First-principles data

When the gas-phase dissociative electron attachment e⁻ + Mo(NtBu)F2 → MoF2 + NtBu⁻ is calculated with r2SCAN-D4//ωB97X-D3(BJ) (remark: not checked against measurements), the thermodynamic threshold energy at 0 K is 4.56 eV.